Calculated properties

When Ti8In4CN3 (space group P-3m1) is calculated with DFT (r2SCAN), the interband ε2 at 3 eV is 13 and the interband ε2 at 5 eV is 11.
We ran DFT (r2SCAN) on ordered W₀.₅Mo₀.₅ (space group Cmme) and found that its atomic volume is 15.8 Å³/atom.
When Ni3VTe2Se2 (space group Cmm2) is calculated with DFT (r2SCAN), the shortest V–Se bond length is 2.34 angstrom, the shortest Ni–Se bond length is 2.35 angstrom and the shortest Ni–Te bond length is 2.50 angstrom.
When SnPd₂Y₂ (space group Immm) is calculated with DFT (r2SCAN), the elastic stiffness constant C44 is 14.9 GPa, the elastic stiffness constant C55 is 32.5 GPa and the elastic stiffness constant C66 is 49.7 GPa.